Calculated properties

formula, space group, system, method, remark, result
α-cristobalite SiO2(101) surface with 4.9 single silanol groups per nm², -, "band of the bend of OH bonded to Al and Si (one mode per cell) at the reacting site after the step O-SiMe3* + Al2Me6 → O-Al2Me5* + SiMe4 (earlier: SiMe3(NMe2) binds at O-H and loses NMe2 as HNMe2), 1.6 nm² cell", rev-vdW-DF2, not checked against measurements; the product may have lower forms, IR intensity per cell with the field normal to the surface 14 km/mol
β-Ga2O3, C2/m, "Ca on Ga's site next to Sn on Ga's site, charge 0, on the Ga site with 6 O at 1.94 to 2.07 Å", DFT (r2SCAN), such values missed their lab check, "initial-state ΔBE(O 1s) w.r.t. perfect crystal (one atom at r = 3.4 Å from defect center, 3rd highest value of 3 site types at this r) -0.92 eV; initial-state O 1s core-level shift (ΔBE) from pristine bulk for one atom in the shell 3.4 Å from the defect center, ranked 2nd of the shell's 3 site classes by decreasing value -0.82 eV; oxygen 1s initial-state core-level shift (CLS) in binding energy with respect to the pristine crystal, for the one atom with the highest value among 3 inequivalent types 3.4 Å from the center of the defect 0.40 eV"